Computed values

the aqueous cleavage of the Si-O bond of Si(OH)2F-OSiH3 (a cluster model of SiO2) by water, 2 further explicit waters, in pure water, associative path by ωB97M-V/SMD//B3LYP-D4 (remark: this method missed its lab check) -> electronic complexation energy (reactant complex minus separated reactants) -47.5 kJ mol⁻¹, electronic energy ΔE of the first TS (formation of the silicon-oxygen bond) with the isolated reactants as zero -23.0 kJ mol⁻¹, electronic energy of intermediate 1 (adduct) referenced to the infinitely separated reactants -30.8 kJ mol⁻¹, electronic energy of TS2 (H transfer) relative to the separated reactants -5.5 kJ mol⁻¹, ΔEel(separated reactants → adduct IM2) -7.0 kJ mol⁻¹, ΔE(TS3, H transfer) relative to isolated reactants -7.4 kJ mol⁻¹
hafnium dioxide (No. 29), N(O)–N(O) pair, charge +1, at a 3-fold site of O, C1 symmetry, atom: one of the defect's two N, with 1 N, 2 Hf and 1 O as neighbours by DFT (r2SCAN) -> Einstein frequency along the stiffest axis (all other atoms fixed) 819 cm-1, ν̃_E (intermediate-stiffness axis, all other atoms fixed) 681 cm-1, Einstein wavenumber along the softest principal axis (all other atoms fixed) 351 cm-1
WCl₅ on the Ge(100)-(2×1):Cl surface, one Cl on every dimer atom, molecular adsorption, coverage 0.78 nm⁻² by r2SCAN+rVV10 -> adsorbate net charge from Bader analysis -0.08 e, adsorbate-induced shift of the vacuum level 0.22 eV, absolute net spin population of the adsorbate from Hirshfeld analysis 0.95 Bohr magnetons
isolated slab with 8 metal-atom layers built from bulk ferroelectric Pca21 ZrO₂ in the (101) orientation, polar axis [001], H₂O-covered surfaces (5 H₂O/37 Å² each) by r2SCAN on r2SCAN+rVV10 geometries (remark: not checked against measurements; includes the effect of the field from its faces' net charge; it may have no barrier to the lower form; only metastable) -> surface excess energy per unit area relative to the parent crystal and gaseous H₂O at 0 K, averaged over both sides -0.638 J/m^2, E_rel w.r.t. monoclinic P21/c bulk and H₂O(g) at 0 K -134.5 meV per cation
gaseous IrF2, name: iridium difluoride by G0W0@ωB97X-D3(BJ)//ωB97X-D3(BJ) (remark: not checked against measurements) -> binding energy of occupied level 1 counted down from the HOMO, degenerate levels counted once 9.9 eV, binding energy of occupied level 2 counted down from the HOMO, degenerate levels counted once 11.0 eV, binding energy of occupied level 3 counted down from the HOMO, degenerate levels counted once 11.2 eV, binding energy of occupied level 4 counted down from the HOMO, degenerate levels counted once 11.7 eV, binding energy of occupied level 5 counted down from the HOMO, degenerate levels counted once 14.6 eV, binding energy of occupied level 6 counted down from the HOMO, degenerate levels counted once 15.3 eV
Ga at the coincidence interface of Mo(110) with β-Si3N4(0001), one solute atom per 1.05 nm², matched at 15:2 surface cells, rotated by 19.5°, Si3N4 strained by 3.6% and 1.5% by DFT (PBEsol) (remark: the same calculation in r2SCAN missed its lab check; an idealized interface, with no sites tried inside the Si3N4; the fracture surfaces are metastable; the parted face has a broken bond, near which the guest sits; includes a transfer of charge that parted faces wouldn't have) -> Rice-Wang ΔW_sep per solute, solute retained on the cleaved Si₃N₄ surface (< 0 embrittling) -1.46 eV
tellurantimony (antimony tritelluride), Wᵢ defect by hybrid DFT (HSE06) (remark: a lower state may be missing; a charge may not be stable; this method missed its lab check) -> maximum stable charge state 2 e, lowest stable charge state 0.00 e
reaction dmap* → CH3N(CH3)CH2C(CH3)O* + H* on Ni-terminated δ-Ni2Si(100) (axes b < a < c) precovered with 15.3 Si per nm², 1.05 nm² cell, dmap: 1-dimethylamino-2-propoxide by harmonic transition-state theory on RPBE//rev-vdW-DF2 (remark: a structure isn't fully relaxed) -> 200 °C forward rate constant, log10(k/s⁻¹) -6.3, 300 °C forward rate constant, log10(k/s⁻¹) -2.8, 400 °C forward rate constant, log10(k/s⁻¹) -0.4
amorphous SiOₓ with x = 1.75 (modelled as Si40O70), reaction Si-O + HCl → Si-Cl + H-O of one molecule with one Si-O bond, lowest found in a search over such bonds by r2SCAN on r2SCAN+rVV10 geometries (remark: the same calculation in r2SCAN+rVV10 missed its lab check on reaction energies; the glass is a bond-switching model) -> reaction energy relative to the gas-phase molecule and the pristine glass (negative = exothermic) -0.07 eV
low-cristobalite SiO₂(101) (single-silanol coverage: 4.9 nm⁻²), band of the O-H stretch of weakly hydrogen-bonded OH bonded to Si (the lower in wavenumber of 2 such; 3 modes per cell) at the reacting site before the step O-H* + Hf(OiPr)4 → O-Hf(OiPr)3* + iPrOH, cell area 1.6 nm² by rev-vdW-DF2 (remark: such values missed their lab check in r2SCAN+rVV10) -> mean harmonic wavenumber weighted by IR intensity 3538 cm-1
F-43m InSb host with silicon incorporated at 1.56% of the antimony lattice positions (2.3×10²⁰ cm⁻³), periodic dopant array, charge state q = 0, cell fixed to the undoped r2SCAN+rVV10 lattice, no SOC by LAK on r2SCAN geometries (remark: not checked against measurements) -> energy shift of the top of the valence band on doping, with the cores of the host atoms lined up 0.025 eV, band-unfolding weight of the VBM state 99 %, Si contribution to the valence band maximum 0.9 %, doping-induced conduction band edge shift (aligned at the host cores) 0.022 eV, spectral weight PKm(k) of the conduction band edge state 100 %, silicon character of the conduction band edge 0.6 %
protonolysis reaction SiH₂Cl₂(g) + CH₃C(O)OH(g) → SiH₂ClOC(CH₃)(O)(g) + HCl(g) by CCSD(T)//ωB97X-D3(BJ) (remark: the same calculation in ωB97M-V missed its lab check on activation energies) -> enthalpy of activation at 298 K (singlet pathway, from separated reactants) 54.5 kJ mol⁻¹